Mo substituting for Cr in Cr$_2$Pd$_9$Zn (P4/mmm) (1 out of 8) was studied in PBEsol (remark: not the ground state; doubtful), where its net spin moment of the cell equals 17.79 μB.
In$_7$N$_2$PAs$_4$ (Imm2) was studied in PBEsol, where its bulk modulus equals 71 GPa.
Within HSE06, the neutral Br vacancy in CuFeCl$_3$Br (P1) (supercell size: 24 atoms) is found to have a calculated gap between filled and empty levels of 1.138 eV, a net spin moment of the cell of 1 μB and a largest spin moment on one atom of 3.963 μB.
Within r2SCAN+rVV10, Mn$_9$SiGe$_2$ (P$\bar{3}$m1) is found to have an energy of formation of -0.14 eV per atom.
Within PET-OMat-S (machine-learned potential), Te substituting for Ir in Sr$_4$IrO$_6$ (R$\bar{3}$c) (1 out of 4) is found to have a substitution energy of -1.14 eV.
AgNCO (P21/m) was studied in r2SCAN+D3(BJ), where its onset of strong absorption (10 per μm) equals 3.179 eV, its reflectance at 589 nm equals 15.13 %, its refractive index at 589 nm equals 2.273, its extinction coefficient at 589 nm equals 0.000, its refractive index at 193 nm equals 1.401 and its extinction coefficient at 193 nm equals 1.065.
Within r2SCAN+D4, a neutral Cu interstitial in Zn2SSe (Pmc21) (32-atom cell, from the pure elements) is found to have a defect formation energy of 3.17 eV.
A sheet of ZrSnS$_4$ (C2/m) (2L) was studied in HSE06+D3(BJ), where its calculated band gap equals 2.08 eV.